Computed values

crystal  space group  system  theory  specific surface energy [J/m2]
CaZnO2  Pnma  (001) surface, 16.0 Å film  rigid-ion Morse (force field)  1.70